* CsAsF6 (space group R-3m): r2SCAN theoretical E_g^dir 6.590 eV
* SnGe3Si6 (space group I-4m2), -3% uniaxial strain along [110], other dimensions held: HSE06 theoretical E_g^dir 0.759 eV, E_strain 9.044 meV/atom, uniaxial stress (+ tensile, − compressive) -4.402 GPa
* CsNaH2 (space group R3m): HSE06 theoretical E_g^dir 3.589 eV, elastic constant C11 24.21 GPa, elastic constant C12 12.60 GPa, elastic constant C13 3.18 GPa, elastic constant C33 41.67 GPa, elastic constant C44 2.67 GPa
* ordered Sn0.5Ge0.125Si0.375 (space group R3m), [1-100], [0001] shear strain component = +2.25%: HSE06 (remark: doubtful) theoretical E_g^dir 0.341 eV
* AlBP2 (space group P-4m2), at 12 gigapascals: PBEsol theoretical E_g^dir 0.387 eV
* ScGaAlN3 (space group P3m1), (0001)-plane biaxial strain: +0.75%: DSH theoretical E_g^dir 3.679 eV
* ordered Mg0.4Cd0.6S (space group R3m), (0001)-plane biaxial strain: +0.75%: HSE06 theoretical E_g^dir 2.690 eV
* ordered Mg0.5Cd0.5Se0.5Te0.5 (space group R3m), at 3 gigapascals: MS0 theoretical E_g^dir 1.638 eV
* K2PBr5 (space group I4mm), on the lattice of K2PCl5: HSE06 theoretical E_g^dir 3.309 eV
* CdSiF6 (space group Fm-3m): HSE06 theoretical E_g^dir 7.397 eV, G_H 26.89 GPa, E_Hill 72.60 GPa, elastic constant C11 179.2 GPa, elastic constant C12 31.32 GPa, elastic constant C44 11.47 GPa
* rhombohedral BaTiO3 (space group R3m), +1.6% biaxial strain in the (0001) plane: HSE06 theoretical E_g^dir 4.493 eV [experiment: unstrained BaTiO3 (tetragonal, P4mm): smallest direct gap = 3.05 eV (single crystal, 298 K, from k^2 extrapolation, optical absorption edge)]
* Mo3S5Se (space group P3m1): GW (G₀W₀@HSE06) theoretical E_g^dir 1.708 eV
* CuCd2InS4 (space group I-42m): HISS theoretical E_g^dir 2.109 eV, harmonic mean of the directional hole effective masses 0.588 mₑ, G_H 23.54 GPa, E_Hill 63.20 GPa, elastic constant C11 82.85 GPa, elastic constant C12 56.74 GPa
* LaIBr2 (space group Cmc2_1), uniaxial strain ε = +2% along [100]: HISS theoretical E_g^dir 4.115 eV
* CsAu3S2 (space group P-3m1): r2SCAN50 theoretical E_g^dir 5.869 eV
* NaK2I3 (space group P-3m1): r2SCAN theoretical E_g^dir 4.473 eV
* KICl2 (space group P6_3/mmc): revM11 theoretical E_g^dir 8.284 eV
* La4Se3SCl4 (space group Pm), +1.2% biaxial strain in the (001) plane: M08-HX theoretical E_g^dir 4.372 eV
* PtS (space group P4_2/m), uniaxial strain ε = -4.5% along [110]: r2SCAN theoretical E_g^dir 0.387 eV [experiment: unstrained PtS (P42/mmc): band gap = 0.64 eV (thermal gap)]
* K2HfCl2I4 (space group C2/m), +1.2% uniaxial strain along [001]: RS-DDH theoretical E_g^dir 4.064 eV
* MgScIrSn (space group F-43m): PBEsol0 theoretical E_g^dir 2.087 eV
* AlScO3 (space group P2_1/m): HSE06 theoretical E_g^dir 6.368 eV
* chalcopyrite CuGaS2, (001)-plane biaxial strain: +0.75%: evGW0@PBEsol theoretical E_g^dir 1.854 eV [experiment: unstrained CuGaS2 (chalcopyrite, I-42d): band gap = 2.44 eV]
* ordered Cs0.5K0.25Rb0.25CaSb (space group I4mm), uniaxial strain ε = -1% along [100]: HSE06 theoretical E_g^dir 2.245 eV